RPBE ΔSCF on r2SCAN+rVV10 geometries run on clean (0001) surface of cobalt, surface Co atom (bonded to 9 Co, and to Ru of the adsorbate; level with the adsorbate-free surface's top heavy atom; one of 3 alike) beside intact adsorbed RuCp2, surface concentration Γ = 1.19 nm⁻² (remark: its lab check passed, but had no case like this; partly dissociated, with a bond stretched by over 18%; its calibration, in a metal, may not carry over; at best metastable, as a reacted form is lower; about the mean of a spin-split line) finished: core-level Co 2p3/2 binding energy (from the Fermi level, calibrated to one measured line) = 778.25 eV